First-principles data

amorphous Ti44Hf32Y24 oxide
functional: r2SCAN+rVV10
remark: a learned potential made the glass; this method failed its lab check; its conductivities tend to be low
Allen-Feldman thermal conductivity at 100 K: 0.427 W m⁻¹ K⁻¹
Allen-Feldman thermal conductivity at 150 K: 0.611 W m⁻¹ K⁻¹
Allen-Feldman thermal conductivity at 200 K: 0.749 W m⁻¹ K⁻¹
Allen-Feldman thermal conductivity at 250 K: 0.848 W m⁻¹ K⁻¹
Allen-Feldman thermal conductivity at 400 K: 1.01 W m⁻¹ K⁻¹
Allen-Feldman thermal conductivity at 500 K: 1.06 W m⁻¹ K⁻¹

amorphous B73H27 at 2.136 g/cm³
functional: r2SCAN+rVV10
remark: a learned potential made the glass; the glass is under strong stress; the alloy has partly unmixed; this method failed its lab check; its conductivities tend to be low
Allen-Feldman thermal conductivity at 100 K: 0.378 W m⁻¹ K⁻¹
Allen-Feldman thermal conductivity at 150 K: 0.602 W m⁻¹ K⁻¹
Allen-Feldman thermal conductivity at 200 K: 0.800 W m⁻¹ K⁻¹
Allen-Feldman thermal conductivity at 250 K: 0.968 W m⁻¹ K⁻¹
Allen-Feldman thermal conductivity at 400 K: 1.31 W m⁻¹ K⁻¹
Allen-Feldman thermal conductivity at 500 K: 1.43 W m⁻¹ K⁻¹

glassy (ZnO)0.552(SnO2)0.406(Ga2O3)0.042
functional: r2SCAN+rVV10
remark: a learned potential made the glass; this method failed its lab check; its conductivities tend to be low
Allen-Feldman thermal conductivity at 100 K: 0.462 W m⁻¹ K⁻¹
Allen-Feldman thermal conductivity at 150 K: 0.610 W m⁻¹ K⁻¹
Allen-Feldman thermal conductivity at 200 K: 0.711 W m⁻¹ K⁻¹
Allen-Feldman thermal conductivity at 250 K: 0.781 W m⁻¹ K⁻¹
Allen-Feldman thermal conductivity at 400 K: 0.889 W m⁻¹ K⁻¹
Allen-Feldman thermal conductivity at 500 K: 0.921 W m⁻¹ K⁻¹

amorphous As23Ag21Ge9Se47
functional: r2SCAN+rVV10
remark: a learned potential made the glass; this method failed its lab check; its conductivities tend to be low
Allen-Feldman thermal conductivity at 600 K: 0.191 W m⁻¹ K⁻¹

glassy Y2O3–Al2O3 (81 mol% Y2O3, 19 mol% Al2O3)
functional: r2SCAN+rVV10
remark: a learned potential made the glass; this method failed its lab check; its conductivities tend to be low
Allen-Feldman thermal conductivity at 600 K: 1.02 W m⁻¹ K⁻¹

glassy (Al2O3)0.389(ZrO2)0.361(HfO2)0.25
functional: r2SCAN+rVV10
remark: a learned potential made the glass; this method failed its lab check; its conductivities tend to be low
Allen-Feldman thermal conductivity at 600 K: 1.25 W m⁻¹ K⁻¹

glassy (In2O3)0.527(SnO2)0.29(WO3)0.107(MgO)0.076
functional: r2SCAN+rVV10
remark: a learned potential made the glass; this method failed its lab check; its conductivities tend to be low
Allen-Feldman thermal conductivity at 600 K: 0.830 W m⁻¹ K⁻¹

glassy (La2O3)0.471(MgO)0.426(SiO2)0.103
functional: r2SCAN+rVV10
remark: a learned potential made the glass; this method failed its lab check; its conductivities tend to be low
Allen-Feldman thermal conductivity at 600 K: 0.868 W m⁻¹ K⁻¹

glassy H39Si22N21C18 (density 2.007 g/cm³)
functional: r2SCAN+rVV10
remark: a learned potential made the glass; this method failed its lab check; its conductivities tend to be low
Allen-Feldman thermal conductivity at 600 K: 0.893 W m⁻¹ K⁻¹

amorphous Sb36Ge10Te54
functional: r2SCAN+rVV10
remark: a learned potential made the glass; this method failed its lab check; its conductivities tend to be low
Allen-Feldman thermal conductivity at 600 K: 0.154 W m⁻¹ K⁻¹

glassy (Ga2O3)0.274(SnO2)0.51(ZnO)0.217
functional: r2SCAN+rVV10
remark: a learned potential made the glass; this method failed its lab check; its conductivities tend to be low
Allen-Feldman thermal conductivity at 100 K: 0.452 W m⁻¹ K⁻¹
Allen-Feldman thermal conductivity at 150 K: 0.601 W m⁻¹ K⁻¹
Allen-Feldman thermal conductivity at 200 K: 0.702 W m⁻¹ K⁻¹
Allen-Feldman thermal conductivity at 250 K: 0.772 W m⁻¹ K⁻¹
Allen-Feldman thermal conductivity at 400 K: 0.883 W m⁻¹ K⁻¹
Allen-Feldman thermal conductivity at 500 K: 0.917 W m⁻¹ K⁻¹

glassy (ZrO2)0.72(ZnO)0.28
functional: r2SCAN+rVV10
remark: a learned potential made the glass; this method failed its lab check; its conductivities tend to be low
Allen-Feldman thermal conductivity at 100 K: 0.494 W m⁻¹ K⁻¹
Allen-Feldman thermal conductivity at 150 K: 0.696 W m⁻¹ K⁻¹
Allen-Feldman thermal conductivity at 200 K: 0.837 W m⁻¹ K⁻¹
Allen-Feldman thermal conductivity at 250 K: 0.935 W m⁻¹ K⁻¹
Allen-Feldman thermal conductivity at 400 K: 1.09 W m⁻¹ K⁻¹
Allen-Feldman thermal conductivity at 500 K: 1.13 W m⁻¹ K⁻¹

glassy (SiO2)0.667(Al2O3)0.19(ZrO2)0.143
functional: r2SCAN+rVV10
remark: a learned potential made the glass; this method failed its lab check; its conductivities tend to be low
Allen-Feldman thermal conductivity at 600 K: 1.07 W m⁻¹ K⁻¹

amorphous Hf62Si38 oxide
functional: r2SCAN+rVV10
remark: a learned potential made the glass; this method failed its lab check; its conductivities tend to be low
Allen-Feldman thermal conductivity at 100 K: 0.341 W m⁻¹ K⁻¹
Allen-Feldman thermal conductivity at 150 K: 0.462 W m⁻¹ K⁻¹
Allen-Feldman thermal conductivity at 200 K: 0.552 W m⁻¹ K⁻¹
Allen-Feldman thermal conductivity at 250 K: 0.619 W m⁻¹ K⁻¹
Allen-Feldman thermal conductivity at 400 K: 0.735 W m⁻¹ K⁻¹
Allen-Feldman thermal conductivity at 500 K: 0.775 W m⁻¹ K⁻¹

glassy (Ga2O3)0.204(GeO2)0.408(In2O3)0.204(ZnO)0.183
functional: r2SCAN+rVV10
remark: a learned potential made the glass; this method failed its lab check; its conductivities tend to be low
Allen-Feldman thermal conductivity at 600 K: 0.796 W m⁻¹ K⁻¹

amorphous As44Se56
functional: r2SCAN+rVV10
remark: a learned potential made the glass; this method failed its lab check; its conductivities tend to be low
Allen-Feldman thermal conductivity at 600 K: 0.157 W m⁻¹ K⁻¹